{"compound": "RbSnVBr6", "space_group": "P312", "method": "r²SCAN+U+rVV10", "ab-plane effective electron mass [mₑ]": 33}
{"compound": "TlH2AsO4", "space_group": "I-42d", "method": "DFT (r2SCAN)", "ab-plane effective electron mass [mₑ]": 1.5, "electron effective mass m_e* along the c direction [mₑ]": 0.86}
{"compound": "FrIrF6", "space_group": "C2/m, monoclinic", "method": "DFT (r2SCAN)", "electron eff. mass (7° off the (100) normal) [mₑ]": 24}
{"compound": "scolecite (CaAl2Si3O10·3H2O)", "method": "DFT (r2SCAN)", "electron eff. mass (17° off the (100) normal) [mₑ]": 0.51, "conduction-band effective mass normal to that direction [mₑ]": 0.52}
{"compound": "Ba3Bi2O8", "space_group": "R-3m", "method": "DFT (r2SCAN)", "ab-plane effective electron mass [mₑ]": 0.45, "electron effective mass m_e* along the c direction [mₑ]": 0.33}
{"compound": "LiZnCl3", "space_group": "Cmc2_1, orthorhombic", "method": "r²SCAN+rVV10", "electron mass parallel to the a-axis [mₑ]": 0.40, "electron effective mass m_e* along the c direction [mₑ]": 0.50, "m_e* along b [mₑ]": 0.61}
{"compound": "CsUOBr4", "space_group": "C2/m", "method": "r²SCAN+rVV10", "electron mass 25° off the [101] direction [mₑ]": 11, "m_e* along b [mₑ]": 14, "effective mass of electrons in the [10−1] direction [mₑ]": 31}
{"compound": "Ba2Ca2BiPO", "space_group": "I4mm, tetragonal", "method": "r²SCAN+rVV10", "ab-plane effective electron mass [mₑ]": 0.16, "electron effective mass m_e* along the c direction [mₑ]": 1.4}